Simulation summary

C4H12Br4FeAs (F-43m), at 1 GPa | rVV10 | net magnetic moment μ 0.23 Bohr magnetons per atom
Lu4Sc2IrO12 (P1) | r²SCAN+rVV10 | net magnetic moment μ 0.16 Bohr magnetons per atom
MnGeSb2O8 (Cmmm) | DFT-HSE06 (remark: not the ground state) | net magnetic moment μ 0.42 Bohr magnetons per atom
CrCu3 (Pmmn) | DFT-r2SCAN | net magnetic moment μ 0.00 Bohr magnetons per atom
LaFeIrGa2 (#119), keeping the LaFeIrSi2 lattice | DFT-PBEsol | net magnetic moment μ 0.27 Bohr magnetons per atom
MnSe (P63mc) | SCAN (remark: not the ground state) | net magnetic moment μ 2.50 Bohr magnetons per atom
U3As4 (#220) | DFT-r2SCAN | net magnetic moment μ 0.86 Bohr magnetons per atom; vs lab value: saturation moment per atom 0.784 μB (Th3P4 type)
YNiO2 (#123), keeping the LaNiO2 lattice | DFT-HSE06 (remark: doubtful) | net magnetic moment μ 0.24 Bohr magnetons per atom
MnPt5Zn4 (P4/mmm) | DFT-PBEsol | net magnetic moment μ 0.43 Bohr magnetons per atom
NaAu3MnTe4 (#215) | DFT (LDA) | net magnetic moment μ 0.35 Bohr magnetons per atom
Co5Ni3Pt2 (Amm2) | DFT-r2SCAN | net magnetic moment μ 1.24 Bohr magnetons per atom
Mg5VO6 (#12) | rVV10+U+SOC | net magnetic moment μ 0.25 Bohr magnetons per atom